Calculated properties

| crystal | system | method | remark | result |
|---|---|---|---|---|
| partially Br-substituted H–Si(111), one H per top Si atom before 5.2 H→Br exchanges per nm² | one impact of a neutral 25 eV Ar atom, straight down the normal, aimed 0.73 Å off the Br atom sitting 2.2 Å above the top and 0.72 Å off the Si atom at the top, slab at 0 K, depth measured downward from the host's highest atom, negative above | r²SCAN molecular dynamics | one trajectory, not a mean | instantaneous projectile kinetic energy (t = 39.4 fs) 8.23 eV; instantaneous projectile kinetic energy (t = 49.8 fs) 6.17 eV; instantaneous projectile kinetic energy (t = 62.9 fs) 5.07 eV; instantaneous projectile kinetic energy (t = 76.1 fs) 6.18 eV; instantaneous projectile kinetic energy (t = 87.1 fs) 6.35 eV; instantaneous projectile kinetic energy (t = 98.1 fs) 6.37 eV |
| α-quartz SiO2(0001), geminal silanol density 9.7 nm⁻², loaded with 5.6 nm⁻² HF | one impact of a neutral 50 eV Ar atom, incident along the normal, aimed at a point 0.1 Å from the highest Si atom, on a line that passes 0.63 Å from O 3.1 Å above the top and 0.63 Å from H 2.6 Å above the top, slab at 0 K, at the moment of the greatest force on the projectile | r²SCAN molecular dynamics | the total energy wasn't well conserved; one trajectory, not a mean | projectile kinetic energy 29.45 eV |
| clean monoclinic HfO2(-111) surface | one impact of a neutral 50 eV Ar atom, 55° from the surface normal, b = 1.49 Å from O (0.6 Å below top) and b = 0.70 Å from Hf (0.9 Å below top), T_slab = 0 K, depth below the uppermost host atom, negative above | r²SCAN molecular dynamics | one trajectory, not a mean | instantaneous projectile kinetic energy (t = 25.9 fs) 49.84 eV; instantaneous projectile kinetic energy (t = 30.1 fs) 48.95 eV; instantaneous projectile kinetic energy (t = 43.5 fs) 37.84 eV; instantaneous projectile kinetic energy (t = 48.8 fs) 18.97 eV; instantaneous projectile kinetic energy (t = 55.7 fs) 17.80 eV; instantaneous projectile kinetic energy (t = 84.2 fs) 16.77 eV |
| bare a-Al2O3 | one impact of a neutral 35 eV Ar atom, normal impact, 0.1 Å off the highest Al site, straight-line path 0.10 Å from an Al 0.5 Å beneath the top and 1.69 Å from an O at the top, slab temperature 0 K, depth zero at the host's top atom, positive beneath and negative above it | r²SCAN molecular dynamics | one trajectory, not a mean; a learned potential made the glass | instantaneous projectile kinetic energy (t = 1 fs) 35.03 eV; instantaneous projectile kinetic energy (t = 6 fs) 35.03 eV; instantaneous projectile kinetic energy (t = 11 fs) 34.78 eV; instantaneous projectile kinetic energy (t = 16 fs) 32.47 eV; instantaneous projectile kinetic energy (t = 22.3 fs) 10.44 eV; instantaneous projectile kinetic energy (t = 46.6 fs) 1.22 eV |
| bare Si0.5Ge0.5(100), with buckled dimers (p(2×2)) | one impact of a neutral 50 eV Ar atom, incident along the normal, aimed at a point 0.1 Å from the middle of the widest gap between the top atoms, on a line that passes 0.51 Å from Ge 2.9 Å below the top and 1.52 Å from Ge 4.3 Å below the top, slab at 0 K, depths below the host's highest atom, negative above it | r²SCAN molecular dynamics | one trajectory, not a mean | instantaneous projectile kinetic energy (t = 0.8 fs) 50.03 eV; instantaneous projectile kinetic energy (t = 5 fs) 49.99 eV; instantaneous projectile kinetic energy (t = 9.2 fs) 49.70 eV; instantaneous projectile kinetic energy (t = 13.4 fs) 48.62 eV; instantaneous projectile kinetic energy (t = 17.7 fs) 45.38 eV; instantaneous projectile kinetic energy (t = 22.2 fs) 38.01 eV |
| monolayer WSe2 | one impact of a neutral 25 eV Ar atom, normally incident, impact parameters 0.51 Å (Se, at the top) and 1.48 Å (W, 1.7 Å below the top), 0 K, depth zero at the highest host atom, positive inward, negative outward | r²SCAN molecular dynamics | one trajectory, not a mean | instantaneous projectile kinetic energy (t = 42.4 fs) 5.87 eV; instantaneous projectile kinetic energy (t = 54.7 fs) 5.72 eV; instantaneous projectile kinetic energy (t = 66.8 fs) 6.43 eV; instantaneous projectile kinetic energy (t = 78.3 fs) 6.88 eV; instantaneous projectile kinetic energy (t = 89.5 fs) 6.98 eV; instantaneous projectile kinetic energy (t = 100.7 fs) 6.99 eV |
| Ge(100)-(2×1):Cl with one Cl per dimer Ge atom | one impact of a neutral 50 eV Ar atom, incident along the surface normal, impact point 0.1 Å from the centre of the widest gap among the topmost atoms, path 0.09 Å from Ge at 2.6 Å below the top and 1.91 Å from Ge at 4.0 Å below the top, substrate at 0 K, depths relative to the highest host atom, positive downward | r²SCAN molecular dynamics | one trajectory, not a mean | instantaneous projectile kinetic energy (t = 0.8 fs) 50.03 eV; instantaneous projectile kinetic energy (t = 5 fs) 49.96 eV; instantaneous projectile kinetic energy (t = 9.2 fs) 49.64 eV; instantaneous projectile kinetic energy (t = 13.4 fs) 49.11 eV; instantaneous projectile kinetic energy (t = 17.6 fs) 48.90 eV; instantaneous projectile kinetic energy (t = 21.9 fs) 49.18 eV |
| reconstructed β-Si3N4(0001) without any termination | one impact of a neutral 15 eV Ar atom, incidence: normal, impact parameters: 1.78 Å (N, 0.8 Å deep) and 0.46 Å (Si, 1.9 Å deep), slab temperature: 0 K, depth origin: topmost host atom, positive downward | r²SCAN molecular dynamics | one trajectory, not a mean | instantaneous projectile kinetic energy (t = 1.3 fs) 15.03 eV; instantaneous projectile kinetic energy (t = 8.9 fs) 14.89 eV; instantaneous projectile kinetic energy (t = 16.7 fs) 14.01 eV; instantaneous projectile kinetic energy (t = 24.9 fs) 10.92 eV; instantaneous projectile kinetic energy (t = 35.3 fs) 3.26 eV; instantaneous projectile kinetic energy (t = 37.8 fs) 2.04 eV |